{"compound": "IrAlCu2", "space_group": "P4mm", "method": "DFT (r2SCAN)", "bulk resistivity at room temperature [μΩ cm]": 8.4}